DFT results

compound & symmetry & case & functional & remark & result \\
\hline
bare Cu(111) & - & ordered monolayer of the thiol C18H38S (R-SH → RS* + ½ H2, R = octadecyl), 3.64 molecules per nm², 1 per cell & BEEF-vdW on rev-vdW-DF2 geometries & not checked against measurements; without the metal adatoms that real thiolates bind & energy change per molecule on reaction of the gas with the uncoated surface (negative if energy is released) -1.71 eV \\
SiCH3 adsorbed on Si-terminated tetragonal WSi2(112) & - & - & RPBE//rev-vdW-DF2 & the same calculation in rev-vdW-DF2 missed its lab check & formation energy taking CH4(g), SiH4(g) and H2(g) as reference states 0.32 eV \\
anatase TiO2 & - & copper incorporated on the titanium sublattice (Cu_Ti), charge -2, spin 1/2, about C2v symmetry, nucleus: O with 2 Ti at 1.86 to 1.93 Å and 1 Cu at 1.96 Å, 1.96 Å from the atom with the most spin, mean of 2 alike & HSE06 hybrid DFT & - & ¹⁷O principal hyperfine coupling constant (smallest in magnitude) -36.6 MHz; principal component of A(¹⁷O) with the second-largest magnitude -37.1 MHz; ¹⁷O principal hyperfine coupling constant (largest in magnitude) -60.1 MHz; core-polarization contribution to the ¹⁷O isotropic hyperfine coupling constant 5.64 MHz \\
a free-standing (10-10) film of 6 cation layers cut from wurtzite (P63mc) GaN & - & at +2% biaxial strain, bare & r²SCAN+rVV10 & the same calculation in HSE06 missed its lab check; the k-mesh can miss a band edge & ionization energy from the bulk VBM averaged over both surfaces 5.94 eV \\
am-InGaZnO4 & - & O atom (bonded to 1 In, 1 Ga and 2 Zn; 3.27 Å from the defect) at interstitial H (charge -1; as a hydroxyl; nearest metals Zn at 2.2 Å, Zn at 2.4 Å, In at 2.8 Å, Ga at 2.9 Å and Zn at 3.1 Å) & r2SCAN meta-GGA & such values missed their lab check; a learned potential made the glass; metals trap two of the electrons, and in HSE06 such forms are almost never as stable as charge +1; includes a lasting rearrangement of the glass & ¹⁷O quadrupole coupling C_Q (eQV_zz/h) 1.52 MHz; asymmetry parameter η of the electric field gradient tensor 0.82 \\
α-In2Se3-type Ga2S3 monolayer & - & at +2% biaxial strain, uniform polarization reversal at fixed lattice, starting with the fourfold metal below and sixfold above, s is the path length over all atoms & r²SCAN+rVV10 & not checked against measurements & energy relative to the start at s = 2.14 Å 52.6 meV per 5-atom cell \\
gas-phase reaction Ga(OEt) → Ga(OH) + C2H4 & - & - & transition-state theory on ωB97M-V//PBE0-D3(BJ) & not checked against measurements & log10 k∞ (s⁻¹) at 200 °C -16.2; log10 k∞ (s⁻¹) at 300 °C -10.9; log10 k∞ (s⁻¹) at 400 °C -7.2 \\
AlN in non-crystalline form & - & one Ar atom, static, min.-energy site, 1 cell, d(center–nearest atom) = 0.78 Å in pristine glass, min. contact d(Ar···Al) = 2.52 Å & r²SCAN+rVV10 & a learned potential made the glass; bonds of the glass change & highest harmonic normal-mode frequency of the gas species with the glass network fixed 270 cm-1; 2nd highest guest harmonic frequency in the frozen-host approximation 180 cm-1; 3rd highest guest harmonic frequency in the frozen-host approximation 140 cm-1 \\
YNiAl3 & Pnma & at the r2SCAN equilibrium geometry, lattice constants ordered b < a < c & r2SCAN meta-GGA & - & specific Sharvin conductance, (001) plane 0.231 ×10¹⁵ S/m²; specific Sharvin conductance, (100) plane 0.281 ×10¹⁵ S/m²; specific Sharvin conductance, (010) plane 0.595 ×10¹⁵ S/m²; specific Sharvin conductance, (110) plane 0.547 ×10¹⁵ S/m²; specific Sharvin conductance, (101) plane 0.275 ×10¹⁵ S/m²; specific Sharvin conductance, (011) plane 0.564 ×10¹⁵ S/m² \\
β-Si3N4(0001) surface with OH and NH densities of 6.0 and 6.0 nm⁻², respectively & - & reaction N-H* + Hf(OiPr)4 → N-Hf(OiPr)3* + iPrOH (Hf(OiPr)4 = tetraisopropoxohafnium), 1.50 nm² supercell & HSE06-D3(BJ)//r²SCAN+rVV10 & r2SCAN+rVV10 missed its lab check on barriers; a lower path may exist; the slab has a lower form & ΔE‡ (from the adsorbed state) 1.14 eV; ΔE‡ relative to the separated reactants -0.52 eV \\
clean Pt(111) surface & - & reaction [C4H9S]* + HfCl4 → Cl* + [C4H9S]HfCl3 at a full inhibitor layer of butanethiol (bound by BuSH → C4H9S* + ½ H2; 5.4 per nm²), 10 Pa gas pressure, 1.67 nm² cell & transition-state theory on rev-vdW-DF2//r²SCAN+rVV10 & not checked against measurements; from a constrained structure, not a true saddle; the products lie above the transition state; with estimated vibrations & Arrhenius activation energy referenced to the adsorbed state at 250 °C 1.95 eV; log10 k_fwd (k_fwd in s⁻¹, adsorbed reactant) at 250 °C -6.4; log10 of the fraction of impinging molecules that react at 250 °C -20.8 \\
L21 Ni2TaAl & - & r2SCAN-optimized geometry & HSE06 + Boltzmann transport with a constant mean free path & not checked against measurements; the lattice has imaginary phonons at 295 K in one or more functionals & transverse orbital magnetoresistance ratio averaged over three axes for field times mean free path of 100 T nm 0.66 %; transverse orbital magnetoresistance ratio averaged over three axes for field times mean free path of 1000 T nm 38 %; longitudinal orbital magnetoresistance Δρ/ρ at Bℓ = 100 T nm, averaged over three axes 0.24 %; longitudinal orbital magnetoresistance Δρ/ρ at Bℓ = 1000 T nm, averaged over three axes 4.3 % \\